Q: What does transition-state theory on HSE06-D3(BJ)//r2SCAN+rVV10 (no better than guessing on published processes) give for the initial uptake of bis(2,4-dimethylpentadienyl)ruthenium with no inhibitor on H-terminated Si(100)-(2×1) (one H per dimer atom) vs. a-SiO2 (4.1 OH/nm²) (precursor at 10 Pa) (remark: r2SCAN+rVV10 missed its lab check on sticking probabilities; first steps on ideal surfaces, not a film's selectivity; one patch of a glass that a learned potential made; the slab has a lower form; this approach missed its lab check on selectivity; uptake on H-terminated Si may be too low; uptake on SiO2 is rough)?
A: The log10 of the uptake rate on H-terminated Si over that on SiO2 (250 °C) is -7.5 and the log10 of the uptake rate on H-terminated Si over that on SiO2 (350 °C) is -6.7.